DFT results

formula	space group	theory	result
Bi6Ti3RuO18	P1	r²SCAN	absolute local spin moment on Ru including SOC 1.00 μB; net spin magnetic moment including spin–orbit interaction 1.99 μB per formula unit
MnSnF6	P312	r2SCAN+U	absolute local spin moment on Mn including SOC 4.28 μB
CsAmPS4	P2_1/m	r2SCAN+rVV10	absolute local spin moment on Am including SOC 6.29 μB; net spin magnetic moment including spin–orbit interaction 6.86 μB per formula unit
Na2HgZnF8	P-1	r²SCAN	absolute local spin moment on Hg including SOC 0.32 μB; absolute local spin moment on Zn including SOC 0.30 μB; absolute local spin moment on F including SOC 0.16 μB